Simulation summary

According to RPBE//rev-vdW-DF2, the reaction ZrHCl₃* + H* → ZrCl₃* + H₂* on Al-terminated D023-ZrAl₃(110) (remark: a stray imaginary mode, so a lower structure may lie near; no saddle was found on the path) has an energy of the proposed path's top above the separately adsorbed reactants of 0.86 eV.
At the r²SCAN+rVV10 level, the reaction SiH2* → SiH* + H* (decomposition of an adsorbed fragment; the group's H moves to a surface Ge atom that is bonded to its site) bridging neighbouring atoms of two dimers in one row (Ge and Ge) on otherwise clean Ge(001)-2×1, strained by −3.0% in its plane (2.41 nm² cell) (remark: a state with two lone dangling bonds may have a lower, spin-polarized form) shows a length of the new H-Ge bond in the product of 1.54 Å.
According to r²SCAN molecular dynamics, the recoil ejection of Zr from the surface of bare monoclinic ZrO₂(001) in a rearranged form (kick along the outward normal to the Zr atom, which has 5 Zr-O bonds to the surface and lies 0.92 Å below the highest atom, 1.07 nm² cell at 0 K, one trajectory after a recoil of 12.57 eV, the departing fragment being the kicked atoms with any ligands that hung on them, less any that have broken away) (remark: may be off, as the trajectory didn't conserve energy well) has a rise of the departing fragment (at 10.17 fs) of 0.51 Å, a rise of the departing fragment (at 22.06 fs) of 1.04 Å, a rise of the departing fragment (at 35.79 fs) of 1.58 Å, a rise of the departing fragment (at 48.92 fs) of 2.02 Å, a rise of the departing fragment (at 66.3 fs) of 2.55 Å and a rise of the departing fragment (at 86.32 fs) of 3.01 Å.
According to r²SCAN, an O atom (bonded to 1 Ga and 3 Zn; 3.56 Å from the defect) at interstitial H (charge +1; as a hydroxyl; nearest metals Zn at 2.3 Å, Zn at 2.3 Å, Zn at 2.5 Å, Zn at 2.6 Å and Zn at 2.6 Å) in non-crystalline Ga-Zn oxide of metal composition Ga:Zn = 1:5 (remark: not checked against measurements; a learned potential made the glass; without the cell's charged background, about 0.2 eV higher per unit of positive charge; with the core hole its sign may differ) has an initial-state O 1s binding-energy shift (relative to its element's mean in the defect-free film) of 0.39 eV and an initial-state O 1s binding-energy shift (relative to the same atom without the defect) of 0.07 eV.
According to rev-vdW-DF2, one tungsten atom incorporated on the niobium sublattice of NbSi₂ at 1.2 Å below the silicon-terminated (101̄2) face has a distance from W to the nearest Nb of 3.08 Å.
According to ωB97M-V//ωB97X-D3(BJ), gaseous Fe(CO)4(PMe3) (name: tetracarbonyl(trimethylphosphine)iron) has a Fe 3d share of the extra electron's orbital in the fragmented anion of 50 %, a C 2p share of the extra electron's orbital in the fragmented anion of 26 %, a O 2p share of the extra electron's orbital in the fragmented anion of 16 %, a share of the extra electron's orbital in the fragmented anion that lies outside the free atoms' occupied shells of 4 % and a root-mean-square radius of the extra electron's orbital in the fragmented anion of 1.7 Å.
According to PBEsol ΔSCF on r²SCAN+rVV10 geometries, a C atom (bonded to 3 H and C; C-C 1.48 Å) of intact adsorbed acetylacetone (enol) on aminated monoclinic HfO2(001), with 3.8 bridging NH2 and 3.8 bridging OH per nm² (coverage 0.95 per nm²) (remark: not checked against measurements; the surface is metastable, as it has a lower form; at best metastable, as a reacted form is lower) has a core-level C 1s binding-energy shift (relative to C bonded to 3 H and C in gaseous Hacac, 1.49 Å from its heavy neighbour) of -0.27 eV.
At the rev-vdW-DF2 level, SiH₂I₂* → SiHI₂* + H* on tetragonal MoSi₂(112), Si-terminated, 1.8 C₆H₆ nm⁻² precoverage (in-plane cell area 1.65 nm²) (remark: this method missed its lab check on clean surfaces' barriers) shows an activation barrier from the adsorbed reactant of 0.32 eV and an energy of the transition state relative to the gas-phase reactant of -0.38 eV.
According to detailed balance with unit sticking on rev-vdW-DF2, Al(C2H5)3 adsorbed on Al/Ru-terminated RuAl(110) (remark: this method missed its lab check on binding energies) has a log10 of the desorption rate constant in s⁻¹ (200 °C) of -5.6, a log10 of the desorption rate constant in s⁻¹ (300 °C) of -1.2 and a log10 of the desorption rate constant in s⁻¹ (400 °C) of 1.9.
According to rev-vdW-DF2//r²SCAN+rVV10, the etch step (*O)3Si(NH2) + HCl(g) → (*O)3SiCl + NH3(g) (HCl replacing NH2) on α-cristobalite SiO₂(101) at a single-silanol coverage of 4.9 groups/nm² (simulation cell of 1.63 nm²) (remark: not checked against measurements; a proton is already shared or passed in the adsorbed state) has an adsorption energy before reaction (negative if bound) of -0.80 eV.
At the HISS level, interstitial-type O defect near the boundary of non-crystalline HfO₂ on non-crystalline InGaZnO₄ (3.8 Å into amorphous HfO₂ from interface 1, bonded to 3 Hf at charge +2 and to 1 Ga + 2 Hf + 1 In at charge -2) (remark: one site in one model; a metastable level in HSE06; the defect moves or rebonds away from this site; not converged with the cell's size; the same calculation in HSE06 missed its lab check) shows a transition level above valence band of amorphous InGaZnO4 (+2/+1) of 2.50 eV.
According to r²SCAN with semicore states, an O atom (bonded to 3 Ga at 1.86 to 1.88 Å) (the highest in coupling of 3 such) in non-crystalline In-Ga oxide of metal composition In:Ga = 1:5 (quenched, defect-free, sample ID 4) (remark: such values missed their lab check; a learned potential made the glass) has a quadrupole coupling C_Q of ¹⁷O of 6.70 MHz.
At the RPBE//r²SCAN+rVV10 level, the etch step (*C)Si(OH)3 + H2O(g) + H2O(g) → *CH + H2O(g) + Si(OH)4(g) (H2O breaking the last Si-C back bond, with a second H2O as the proton's relay; once the site has reacted with 2 H2O) on 4H-SiC(0001), with one H on each top Si atom (0.98 nm² cell) (remark: r2SCAN+rVV10 missed its lab check on barriers; on the hexagonally stacked one of this polytype's two terraces; other bonds change too) shows an activation barrier (from the adsorbed state) of 1.72 eV, a transition-state energy (relative to the separated reactants) of 1.25 eV and an overall barrier (largest rise from any state to a later one, desorption included) of 2.14 eV.
At the r²SCAN on r²SCAN+rVV10 geometries level, an O atom (in C5H2F6O2; bonded to H and C; donating an H bond to O) of reacted hexafluoroacetylacetone (enol) (inserted into a surface Ge-Si bond) on Si₀.₅Ge₀.₅(100) with every Si–Ge dimer saturated by OH (on Si) and H (on Ge), adjacent dimers in a row oppositely oriented (adsorbed at an areal density of 0.82/nm²) (remark: one random arrangement of the alloy; other products may be lower) shows a Bader charge of O (ground state) of -1.22 e, a Bader charge of O (with the core hole, counting its charge) of -0.73 e and an adsorbate's gain of Bader electrons with the core hole (which overstates the charge transfer) of 0.21.
According to r²SCAN, an In atom (with a share of the trapped electrons; neighbours O at 2.16, 2.17, 2.22 and 2.34 Å; nearest metal Zn at 2.80 Å; 1.85 Å from the defect) at an O vacancy holding one H (charge -1; as H on metal; the missing O was bonded to 2 In and 2 Zn; nearest metals In at 1.9 Å, Zn at 2.1 Å, Zn at 2.1 Å, In at 2.2 Å and Zn at 3.5 Å) in amorphous In-Zn oxide (In:Zn = 1:2) (remark: not checked against measurements; a learned potential made the glass; it may ionize in a larger cell; metals trap two of the electrons, and in HSE06 such forms are almost never as stable as charge +1; without the cell's charged background, about 0.2 eV higher per unit of positive charge; with the core hole its sign may differ) has an initial-state In 1s binding-energy shift (relative to its element's mean in the defect-free film) of 0.09 eV and an initial-state In 1s binding-energy shift (relative to the same atom without the defect) of 0.28 eV.
At the r²SCAN level, a Ga atom (with a share of the trapped electrons; neighbours O at 1.86, 1.90 and 1.91 Å; nearest metal In at 2.61 Å; 1.95 Å from the defect) at an O vacancy with one H 4.2 Å away (charge -1; as H on metal; the missing O was bonded to 2 In and 2 Ga; the metals nearest to the vacant site are In at 1.6 Å, Zn at 1.8 Å, Ga at 1.9 Å, Ga at 3.1 Å and Ga at 3.6 Å) in amorphous In-Ga-Zn oxide (In:Ga:Zn = 2:3:1) (remark: a learned potential made the glass; it may ionize in a larger cell; metals trap two of the electrons, and in HSE06 such forms are almost never as stable as charge +1) shows a gain of s electrons in the atom's sphere (relative to the same atom without the defect) of 0.09.
According to r²SCAN, an O atom (bonded to 1 In and 2 Ga; 3.89 Å from the defect) at an O vacancy holding one H (charge -1; as H on metal; the missing O was bonded to 3 In and 1 Zn; nearest metals In at 2.0 Å, In at 2.1 Å, Zn at 2.4 Å, Zn at 3.2 Å and Zn at 3.2 Å) in In-Ga-Zn oxide (amorphous, 2:1:3 metal atomic ratio) (remark: not checked against measurements; a learned potential made the glass; it may ionize in a larger cell; metals trap two of the electrons, and in HSE06 such forms are almost never as stable as charge +1; includes a lasting rearrangement of the glass; without the cell's charged background, about 0.2 eV higher per unit of positive charge; with the core hole its sign may differ) has an initial-state O 1s binding-energy shift (relative to its element's mean in the defect-free film) of 0.18 eV and an initial-state O 1s binding-energy shift (relative to the same atom without the defect) of 0.09 eV.
According to r²SCAN, a Zn atom (bonded to 4 O; 3.14 Å from the defect) at interstitial H (charge -1; as a hydroxyl; nearest metals Ga at 2.5 Å, Zn at 2.5 Å, In at 3.0 Å, In at 3.0 Å and Ga at 3.0 Å) in In-Ga-Zn oxide (amorphous, 1:3:6 metal atomic ratio) (remark: not checked against measurements; a learned potential made the glass; it may ionize in a larger cell; metals trap two of the electrons, and in HSE06 such forms are almost never as stable as charge +1; without the cell's charged background, about 0.2 eV higher per unit of positive charge; with the core hole its sign may differ) has an initial-state Zn 1s binding-energy shift (relative to its element's mean in the defect-free film) of -0.47 eV and an initial-state Zn 1s binding-energy shift (relative to the same atom without the defect) of -0.01 eV.
At the ωB97X-D3(BJ) level, a gas-phase ligand-exchange intermediate (reactants NiCl₂ + Al(C₂H₅)₃, products Ni(C₂H₅)Cl + Al(C₂H₅)₂Cl) (triplet, both the breaking and the forming bonds present) shows an entropy at 298 K and 1 bar relative to the separated reactants of -173.6 J/(mol K), a Ni-Al distance (additional bond between the two reactants) of 2.29 Å, a Ni-Al Mayer bond order (additional bond between the two reactants) of 0.31, a Ni-C distance (additional bond between the two reactants) of 2.19 Å, a Ni-C Mayer bond order (additional bond between the two reactants) of 0.48 and a total Hirshfeld charge on the first reactant's atoms of -0.20 e.
At the r²SCAN+rVV10 level, the 4-cation-layer rutile (P42/mnm) SnO₂(110) slab in vacuum (2×1 lateral supercell (A = 43 Å²), top and bottom surfaces each carrying 4 HF) (remark: not checked against measurements) shows a mean cation Bader charge in cation layer 1 (counted from the surface, mean of both faces) of 2.62 e and a mean cation Bader charge in cation layer 2 (counted from the surface, mean of both faces) of 2.60 e.
At the r²SCAN+rVV10 level, t-PbZr₀.₅Ti₀.₅O₃(001) (space group P4mm) between VN(001) electrodes in short circuit (17 cation planes thick, ending in PbO, ordered alloy, rock-salt VN strained to fit the film, abrupt single-domain model) (remark: this method missed its lab check; carriers spilled into the film in r2SCAN+rVV10, so barriers and fields reflect a pinned band edge, not the interface; includes any change in the interface's bonding) shows a change in the electron barrier on polarization switching (pointing away from the electrode minus toward it) of -0.76 eV and an effective screening length of -0.037 Å.
At the LC-ωPBE-D3(BJ)/SMD//B3LYP-D4 level, the splitting of Ge(OH)F₂-OSiH₃ (model cluster for the oxide of SiGe) at its Ge–O bond by HF together with H₃O⁺ in aqueous medium (3 additional explicit water molecules, 1 M preassociated etchant, associative pathway) (remark: this method missed its lab check) shows a Gibbs energy of the product complex relative to the separated reactants (25 °C) of -13.8 kJ/mol.
According to BEEF-vdW on rescaled rev-vdW-DF2 geometries, outward diffusion of H at the Mo(110) surface (the most weakly bound atom of an adsorbed layer of 10.7 H atoms/nm² (6 per cell), with the others left on the surface, from its most stable site up to 2.15 Å deep to that on the surface) (remark: not checked against measurements; the saddle leads to a state with another adatom moved) has an overall barrier (without zero-point energy) of 0.02 eV.
According to HSE, hafnium incorporated on the aluminum sublattice in theta-alumina (Al sublattice position coordinated by 6 O atoms, mean separation 1.93 Å, total spin magnetization 1 μB (charge state 0), 0 μB (charge state -1)) (remark: such values missed their lab check) has a relaxation energy (charge 0, from the geometry of charge -1) of 1.73 eV, a Huang Rhys factor (charge 0, from the geometry of charge -1) of 43, an effective phonon energy (charge 0, along the 0/-1 configuration coordinate) of 35 meV, a relaxation energy (charge -1, from the geometry of charge 0) of 1.58 eV, a Huang Rhys factor (charge -1, from the geometry of charge 0) of 30 and an effective phonon energy (charge -1, along the 0/-1 configuration coordinate) of 46 meV.
At the HSE level, B_Si–H complex near the interface of HfO₂/SiO₂ on Si₀.₇₅Ge₀.₂₅(001) strained to Si (interface 1 (upper (001) face of Si₀.₇₅Ge₀.₂₅ under SiO₂), 7.3 Å into Si₀.₇₅Ge₀.₂₅) (remark: one site in one model) shows a net spin moment (charge state -1) of 1 μB and a largest Hirshfeld spin of one atom, on Si (charge state -1) of 0.33 μB.
According to r²SCAN, zinc telluride (ZnTe) (F4̄3m, #216) (under (111)[11̄0] shear, all other stress components relaxed) has a strain energy (at 1.4% shear strain) of 0.4 meV/atom, a strain energy (at 3.5% shear strain) of 2.2 meV/atom, a strain energy (at 7% shear strain) of 8.6 meV/atom, a strain energy (at 10.5% shear strain) of 19.1 meV/atom, a strain energy (at 14% shear strain) of 33.3 meV/atom and a strain energy (at 17.5% shear strain) of 50.8 meV/atom.
According to DD-PBE0 on HSE06 geometries, a zirconium–vacancy defect pair (Zr_Al–V_Al) in wurtzite aluminum nitride (charge 0, spin 1, about Cs symmetry, nucleus: Zr with 5 N at 1.95 to 2.57 Å, part of the defect, 4.27 Å from the atom with the most spin) has a net spin on the atom (in its Voronoi cell) of 0.004 electrons.
According to RPBE//rev-vdW-DF2, the reaction Ru(acac)2(CO)2* → Ru(acac)2(CO)* + CO* on Ru(0001) precovered with 5.7 CO per nm² (1.59 nm² cell, acac: acetylacetonate) (remark: it binds differently on the clean surface) has an energy of the transition state less that on the clean surface, both relative to the gas of 1.82 eV.
According to r²SCAN, an O atom (bonded to 1 In, 1 Ga and 2 Zn; 3.94 Å from the defect) at interstitial H (charge -1; as a hydroxyl; nearest metals Zn at 2.5 Å, Zn at 2.6 Å, Ga at 2.7 Å, In at 2.9 Å and Zn at 3.0 Å) in In-Ga-Zn oxide (amorphous, 1:1:2 metal atomic ratio) (remark: such values missed their lab check; a learned potential made the glass; metals trap two of the electrons, and in HSE06 such forms are almost never as stable as charge +1; includes a lasting rearrangement of the glass) has a quadrupole coupling C_Q of ¹⁷O of 3.14 MHz and a field-gradient asymmetry η of 0.57.
At the r²SCAN+rVV10 level, a single Si adatom on the Au(111) surface (remark: this method missed its lab check on barriers) shows a hopping diffusion barrier in the easiest direction of 0.206 eV and a barrier for exchange with a surface atom of 0.387 eV.
At the LAK ΔSCF on r²SCAN geometries level, an O atom (bonded to 1 Pt at 2.05 Å and 2 Zr at 2.07 to 2.14 Å; 2.1 Å into the amorphous ZrO2 from the electrode's outer plane) in a stack of pair of Pt(111) electrodes separated by amorphous ZrO₂ (remark: atoms' shifts narrowly missed their lab check; one small model of the interface; the shift's zero is unsure by a few tenths of an eV) shows a core-level O 1s binding-energy shift (relative to the mean line 3 to 5.5 Å from the metal in the amorphous ZrO2) of 0.01 eV.
At the RPBE-D3//r²SCAN+rVV10 level, SiMe3Cl adsorbed on fluorinated bixbyite In2O3(111), with 10.1 F per nm² (coverage 0.56 per nm², intact) (remark: not checked against measurements; one of several forms of this termination; at best metastable, as a reacted form is lower in r2SCAN+rVV10) shows an adsorption energy (negative if bound) of -0.65 eV.